HSE06 ΔSCF on r2SCAN+rVV10 geometries gives a surface Si atom (bonded to 3 C, and to O of the adsorbate; 0.1 Å below the adsorbate-free surface's top heavy atom) beside intact adsorbed MeOH on bare 4H-SiC(11-20) (adsorbed at an areal density of 0.93/nm²) (remark: at best metastable, as a reacted form is lower) a core-level Si 2p3/2 binding energy (from the vacuum level of the adsorbate-free surface, calibrated to one measured line) of 105.78 eV and a core-level Si 2p3/2 binding-energy shift (relative to the substrate's own line) of 0.22 eV.
HSE06 ΔSCF on r2SCAN+rVV10 geometries gives a surface Si atom (bonded to H, Si and Ge, and to C of the adsorbate; 0.1 Å above the adsorbate-free surface's top heavy atom) beside reacted C2H2 (inserted into a surface Ge-Si bond) on Si0.5Ge0.5(100)-(2×1), with one H on each dimer atom (coverage 0.82 per nm²) (remark: one random arrangement of the alloy; other products may be lower) a core-level Si 2p3/2 binding energy (from the vacuum level of the adsorbate-free surface, calibrated to one measured line) of 104.37 eV and a core-level Si 2p3/2 binding-energy shift (relative to the substrate's own line) of 0.36 eV.
r2SCAN ΔSCF on r2SCAN+rVV10 geometries gives a Si atom (bonded to 3 H and N) of intact adsorbed SiH3(NMe2) on bare CoSi2(111), ending in a Si-Co-Si trilayer (coverage 0.91 per nm²) (remark: its lab check passed, but had no case like this; at best metastable, as a reacted form is lower) a core-level Si 2p3/2 binding energy (from the Fermi level, calibrated to one measured line) of 101.28 eV, a core-level Si 2p3/2 binding-energy shift (relative to the substrate's own line) of 1.89 eV, an initial-state part of the Si 2p3/2 shift (relative to the substrate's own line) of 0.42 eV and a final-state (screening) part of the Si 2p3/2 shift (relative to the substrate's own line) of 1.47 eV.
PBEsol ΔSCF on r2SCAN+rVV10 geometries predicts that a Si atom (in ClH2Si; bonded to 2 H and Cl, and to F of the surface) of reacted SiH2Cl2 (split into ClH2Si (on Al and F) and Cl (on Al)) on AlN(0001) surface with three F atoms per four surface Al atoms (adsorbed at an areal density of 1.00/nm²) (remark: its lab check passed, but had no case like this; the slab has an unscreened polarization field; the slab's own field lowers the top's lines by roughly 0.55 eV against the substrate's; other products may be lower) has a core-level Si 2p3/2 binding energy (from the vacuum level of the adsorbate-free surface, calibrated to one measured line) of 109.63 eV.
HSE06 ΔSCF on r2SCAN+rVV10 geometries predicts that a surface Si atom (bonded to 3 Si, and to Ni of the adsorbate; 0.1 Å below the adsorbate-free surface's top heavy atom) beside the adsorbed product of the step Si-H* + Ni(acac)2 → Si-Ni(acac)* + Hacac on Si(100)-(2×1), with one H on each dimer atom (coverage 0.85 per nm²) (remark: its lab check passed, but had no case like this; the product may have lower forms) has a core-level Si 2p3/2 binding energy (from the vacuum level of the adsorbate-free surface, calibrated to one measured line) of 103.85 eV and a core-level Si 2p3/2 binding-energy shift (relative to the substrate's own line) of -0.06 eV.
RPBE ΔSCF on r2SCAN+rVV10 geometries predicts that a surface Si atom (bonded to 2 Si and 4 Ti, and to P of the adsorbate; 0.1 Å below the adsorbate-free surface's top heavy atom; one of 2 alike) beside reacted PCl3 (split into P (on Si and Ti) and 3 × Cl (on Ti)) on bare C54-TiSi2(001) (coverage 0.64 per nm²) (remark: its lab check passed, but had no case like this; the thin slab distorts; the surface is metastable, as it has a lower form; other products may be lower) has a core-level Si 2p3/2 binding energy (from the Fermi level, calibrated to one measured line) of 99.42 eV and a core-level Si 2p3/2 binding-energy shift (relative to the substrate's own line) of 0.34 eV.
r2SCAN ΔSCF on r2SCAN+rVV10 geometries predicts that a Si atom (in C4H11O2Si; bonded to H and 2 O, and to O of the surface) of the adsorbed product of the step O-Si(OEt)3* → O-SiH(OEt)2* + MeCH=O (earlier: Si(OEt)4 binds at O-H and loses OEt as EtOH) on SiO2(101) (α-cristobalite, single SiOH: 4.9 nm⁻²) (adsorbed at an areal density of 0.61/nm²) (remark: its lab check passed, but had no case like this; the product may have lower forms) has a core-level Si 2p3/2 binding energy (from the vacuum level of the adsorbate-free surface, calibrated to one measured line) of 108.23 eV, a core-level Si 2p3/2 binding-energy shift (relative to the substrate's own line) of -0.42 eV, an initial-state part of the Si 2p3/2 shift (relative to the substrate's own line) of -0.41 eV and a final-state (screening) part of the Si 2p3/2 shift (relative to the substrate's own line) of -0.01 eV.
r2SCAN ΔSCF on r2SCAN+rVV10 geometries gives a Si atom (in a molecule with no bond to the surface; bonded to N and 3 C) of intact adsorbed trimethyl(pyrrolidino)silane on (0001)-oriented α-Al2O3 with its surface hydroxylated to 15.3 bridging OH per nm² (adsorbed at an areal density of 0.73/nm²) (remark: its lab check passed, but had no case like this) a core-level Si 2p3/2 binding energy (from the vacuum level of the adsorbate-free surface, calibrated to one measured line) of 105.08 eV.
PBEsol ΔSCF on r2SCAN+rVV10 geometries predicts that a surface Si atom (bonded to 3 N, and to O of the adsorbate; 0.3 Å below the adsorbate-free surface's top heavy atom; Si-N 1.62 to 1.78 Å, Si-adsorbate O 1.69 Å; one of 2 alike) beside reacted dicobalt hexacarbonyl tert-butylacetylene (split into C12H9Co2O6 (on N and Si) and H (on N)) on adsorbate-free β-Si3N4(0001) (adsorbed at an areal density of 0.67/nm²) (remark: its lab check passed, but had no case like this; the surface is metastable, as it has a lower form; other products may be lower) has a core-level Si 2p3/2 binding energy (from the vacuum level of the adsorbate-free surface, calibrated to one measured line) of 106.54 eV and a core-level Si 2p3/2 binding-energy shift (relative to the substrate's own line) of -0.19 eV.
PBEsol ΔSCF on r2SCAN+rVV10 geometries predicts that a Si atom (bonded to 3 N and C) of intact adsorbed SiMe(NMe2)3 on bare Cu(111) (coverage 1.14 per nm²) (remark: its lab check passed, but had no case like this; the hole is probably overscreened in this small cell) has a core-level Si 2p3/2 binding energy (from the Fermi level, calibrated to one measured line) of 101.89 eV.
PBEsol ΔSCF on r2SCAN+rVV10 geometries gives a Si atom (in H6NSi2; bonded to 3 H and N; one of 2 alike) of the adsorbed product of the step SiH3(NSi2H6) → SiH3* + NSi2H6* on pristine TiN(100) (adsorbed at an areal density of 0.86/nm²) (remark: its lab check passed, but had no case like this; the program warned about the relaxation's electronic state; the product may have lower forms) a core-level Si 2p3/2 binding energy (from the Fermi level, calibrated to one measured line) of 101.52 eV.
RPBE ΔSCF on r2SCAN+rVV10 geometries gives a surface Si atom (bonded to 4 Ni and Si, and to N of the adsorbate; 0.1 Å above the adsorbate-free surface's top heavy atom) beside intact adsorbed SiH3(NEt2) on clean (010)-oriented NiSi surface (Pnma convention, b shorter than a and c) (adsorbed at an areal density of 0.89/nm²) (remark: its lab check passed, but had no case like this; the thin slab distorts; the surface is metastable, as it has a lower form) a core-level Si 2p3/2 binding energy (from the Fermi level, calibrated to one measured line) of 100.25 eV and a core-level Si 2p3/2 binding-energy shift (relative to the substrate's own line) of 0.57 eV.
PBEsol ΔSCF on r2SCAN+rVV10 geometries gives a Si atom (in C6H15O3Si; bonded to 3 O, and to O of the surface) of reacted Si(OEt)4 (split into C6H15O3Si (on Hf and O) and C2H5O (on Hf)) on bare monoclinic HfO2(001) (coverage 0.95 per nm²) (remark: its lab check passed, but had no case like this; the surface is metastable, as it has a lower form; other products may be lower) a core-level Si 2p3/2 binding energy (from the vacuum level of the adsorbate-free surface, calibrated to one measured line) of 108.63 eV.
PBEsol ΔSCF on r2SCAN+rVV10 geometries gives a Si atom (in C3H9Si; bonded to 3 C, and to O of the surface) of reacted SiMe3F (split into C3H9Si (on O) and F (on Zr)) on bare, unpassivated (-111) surface of the monoclinic polymorph of ZrO2 (adsorbed at an areal density of 0.75/nm²) (remark: its lab check passed, but had no case like this; other products may be lower) a core-level Si 2p3/2 binding energy (from the vacuum level of the adsorbate-free surface, calibrated to one measured line) of 105.89 eV.